monoclinic chlorine monofluoride (ClF) (P2_1/c, no. 14), at p = 3 GPa / DFT-LDA / wavenumber of the lowest-lying optical phonon at the Brillouin zone centre (negative if imaginary): 72.12 cm-1
rhombohedral YTlS2 (R-3m, no. 166) / r2SCAN meta-GGA / wavenumber of the lowest-lying optical phonon at the Brillouin zone centre (negative if imaginary): 46.65 cm-1 / ε_∞ (isotropic average): 6.502 / mean long-wavelength refractive index: 2.550 / birefringence (n_e − n_o): 0.119
monoclinic NaHTe (P2_1/m, no. 11) / DFT (PBEsol) / wavenumber of the lowest-lying optical phonon at the Brillouin zone centre (negative if imaginary): -135.7 cm-1
MgSe2 (R-3m), +2.4% biaxial strain in the (0001) plane / DFT-LDA / wavenumber of the lowest-lying optical phonon at the Brillouin zone centre (negative if imaginary): 79.22 cm-1
hexagonal TaNb2C (P6_3/mmc, no. 194) / DFT (PBEsol) / wavenumber of the lowest-lying optical phonon at the Brillouin zone centre (negative if imaginary): -52.10 cm-1
cubic lead bromide (PbBr2) (Fm-3m, no. 225) / r2SCAN meta-GGA / wavenumber of the lowest-lying optical phonon at the Brillouin zone centre (negative if imaginary): 45.98 cm-1
Y2H2ClI3 (P3m1) / rVV10 / wavenumber of the lowest-lying optical phonon at the Brillouin zone centre (negative if imaginary): 18.53 cm-1
rhombohedral In3Al4P4Sb3 (R3m, no. 160) / PET-OMat-S (machine-learned potential) / wavenumber of the lowest-lying optical phonon at the Brillouin zone centre (negative if imaginary): 16.49 cm-1
tetragonal Ti4WCu3 (P4/mmm, no. 123) / EAM (force field) / wavenumber of the lowest-lying optical phonon at the Brillouin zone centre (negative if imaginary): 79.26 cm-1
tetragonal YZn5Sb (P4/mmm, no. 123) / HSE06 hybrid DFT / wavenumber of the lowest-lying optical phonon at the Brillouin zone centre (negative if imaginary): -39.03 cm-1
hexagonal YInCO (P6_3mc, no. 186) / HSE06 hybrid DFT / wavenumber of the lowest-lying optical phonon at the Brillouin zone centre (negative if imaginary): 61.78 cm-1
rhombohedral K2LiYI6 (R3, no. 146) / DFT (PBEsol) / wavenumber of the lowest-lying optical phonon at the Brillouin zone centre (negative if imaginary): 23.47 cm-1 / ε_∞ (isotropic average): 3.895 / mean long-wavelength refractive index: 1.974 / birefringence (n_e − n_o): 0.015